DFT results

HSE06 gives orthorhombic Ca₂PtAu (Amm2, orthorhombic) a density of states within about 0.2 eV of the Fermi level of 0.323 states/eV per atom and a mean Fermi velocity of 6.906 10⁵ m/s.
r2SCAN+SOC gives TiVAl6 (P4/mmm) a density of states within about 0.2 eV of the Fermi level of 0.326 states/eV per atom.
rSCAN predicts that hexagonal IrC (P6₃/mmc, hexagonal) (using the IrB cell parameters) has a density of states within about 0.2 eV of the Fermi level of 0.752 states/eV per atom.
HSE06 gives YNiGa2Al4 (P4/mmm) a density of states within about 0.2 eV of the Fermi level of 0.153 states/eV per atom.